Simulation summary

crystal  space group  case  functional  mean atomic volume [Å^3/atom]
tetragonal BaAl2SnO6  P4/mmm  at 12 GPa  GGA-PBEsol  10.0